Calculated properties

According to RPBE, a (1 1 0) slab of Li2BaAu3 (Cmcm) (remark: relaxed again to a volume 11% larger than its try's) has an O adsorption energy (RPBE) of -1.24 eV.
At the HSE06 level, Ag2InGaTe2Se2 (C2) shows a calculated minimum direct band gap of 1.15 eV and a calculated SOC-corrected band gap of 0.96 eV.
According to r²SCAN, gamma-brass Au5Zn8 has a shear modulus of elasticity of 48 GPa and a Young's modulus of 129 GPa.
According to r²SCAN+U, ScVO4 (P-1) has a formation energy of -3.04 eV/atom.
According to r²SCAN, a (1 0 -1) slab of LaAuZnP2 (Cm) has a surface energy σ of 0.56 J/m2.
At the r²SCAN level, the (111) surface of ErZnAsSe (P4/nmm) shows an E_vac − EF of 4.84 eV.
At the HSE06 level, barium yttrium oxide (Pnma) shows a HSE06 Fermi surface complexity factor for electrons of 1.2, a minimum eigenvalue of the electron effective mass tensor at the HSE06 level of 0.38 m_e, a me* (HSE06, heaviest direction) of 1.11 m_e, a smallest HSE06-calculated vertical energy difference between the electron band and the next band near the CB edge of 0.44 eV, an assured electron complexity factor (HSE06) of 1.2 and an assured HSE06 electron DOS effective mass of 0.70 m_e.
At the r²SCAN level, the (110) surface of BaCu9Sn4 (I4/mcm) shows a surface energy σ of 1.01 J/m2.
According to r²SCAN with independent particles and r²SCAN's gap, at long wavelengths, AgFeS2 (I-42d) (gap: own, wavelength: 589, thickness: 500) has an independent-particle refractive index in the long-wavelength limit of 3.46 and a long-wavelength birefringence in the independent-particle approximation of 0.018.
At the HSE06, on the structure from r²SCAN level, Cu3VO6 (Cmc21) shows a high-frequency dielectric constant ε∞ of 4.81.
At the r²SCAN level, a (0001) slab of NbAu2 (P6/mmm) shows an E_vac − EF of 4.42 eV.
According to r²SCANh, GaNb3O9 (Pmc21) has a calculated band gap Eg of 3.92 eV.
At the HSEsol level, Ba3ScBi3 (Cmce) shows a calculated band gap Eg of 1.19 eV.
At the r²SCAN level, a neutral vacant O site in Sm2O2Te (I4/mmm) (remark: 4f moments left out) shows a ΔM_tot per vacancy of 0.00 μ_B.
At the r²SCAN level, Ce2ZrN3 (Immm) shows a shear modulus of elasticity of 102 GPa and a Young's modulus of 253 GPa.
At the r²SCAN level, LaNiAsH (P4/nmm) shows a shear modulus of elasticity of 45 GPa and a Young's modulus of 115 GPa.